Computed values

Formula; Symmetry; Theory; Result
Sc2Zn2Al; Immm; r2SCAN; "d_NN(Zn–Zn) 2.43 Å; nearest-neighbour Zn–Al distance 2.52 Å; nearest-neighbour Sc–Zn distance 2.90 Å"
Zr4SnC3; P63/mmc; r2SCAN; "nearest-neighbour Zr–C distance 2.26 Å; nearest-neighbour Zr–Sn distance 3.11 Å"